In_Sn (site 1 of 2) in Ag5 Hg1 Sn2 [Pm] (site fraction 1/8) was studied in r2SCAN meta-GGA, where its substitution energy E_sub equals -0.4 eV.

Bi_Ge (site 3 of 3) in ordered Ge1.5Si1.5N4 [Cc] (site fraction 1/6) was studied in r2SCAN meta-GGA (remark: doubtful: it includes the strain energy of another functional's geometry), where its substitution energy E_sub equals 5.0 eV.

Within DFT (PBE), Nb substituting for Ta in Ta3Sn [Pm-3n] (1 in 24) is found to have a substitution energy E_sub of -0.2 eV.

Nb_W in S4 V1 W1 [P-6m2] (site fraction 1/4) was studied in r2SCAN meta-GGA (remark: doubtful: it includes the strain energy of another functional's geometry), where its substitution energy E_sub equals -0.8 eV.